Computed values

Formula; Space group; Functional; Theoretical density [g/cm³]; Average nearest-neighbor distance [Å]; Unit-cell edge length a [Å]; c [Å]; Mean distance d_avg of the 8 nearest atoms from the Pt site [Å]
Pd2NiPtGe2; P-4m2; DFT-r2SCAN; 11.52; 2.439; 3.718; 6.380; 2.549